Crystal	System	Theory	Remark	Shortest adsorbate–surface Cl–Ag distance [angstrom]	Maximum bond length r_max(Cl–Ag_surf) [angstrom]	z coordinate relative to the highest non-hydrogen atom of the slab without adsorbate [angstrom]
bare Ag(111)	Cl atom (bonded to 3 Ag of the surface) of the adsorbed product of the step MoO2Cl2 → MoO2Cl* + Cl*, coverage 0.87 per nm²	r2SCAN+rVV10	the product may have lower forms	2.61	2.64	2.0